formula; symmetry; method; volume [A^3/atom]
KNaHfF6; P312; HSE06 hybrid DFT; 18.1